Computed values

formula	symmetry	system	functional	result
Ga7N3As4	R3	O substituting for N, 1 in 6	r²SCAN+D3(BJ)	energy of substitution -1.2 eV
IrO2	P42/mnm	vanadium atom occupying an Ir lattice site, sublattice concentration 1/8	DFT-r2SCAN	N(E) within ~0.4 eV of EF 0.427 states/eV per atom; spin polarization near EF 6.65 %; largest local magnetic moment (spin contribution) 1.018 μB
Nb2ZrC2	Immm	(1 0 0) surface, 4.8-Å-thick slab	HSEsol	N(E) within ~0.2 eV of EF 0.532 states/eV per atom
Ca3AuSn3Ge2	P-62m	-	DFT-r2SCAN	V/N 25 A^3/atom
SrGeF6	R-3m	(11-20) surface, 10.7 Å film	PET-MAD-S 1.6 (machine-learned potential)	surface energy per unit area 0.3 J/m2
FeBiLa2O6	R3	neutral Cu interstitial, 30-atom supercell	DFT-HSE06	computed width of the largest electronic gap close to EF 1.919 eV; computed energy separation between the highest filled and lowest empty states 1.919 eV; total magnetization of the cell 14 μB; largest local magnetic moment (spin contribution) 4.164 μB
Zr3TiS8	R-3m	sheet, 2 layers	HSE06+D3	IP 6.9 eV
HgMgTe2	Pmn21	(1 0 0) surface, 9.2-Å-thick slab	DFT-HSE06	surface energy per unit area 0.2 J/m2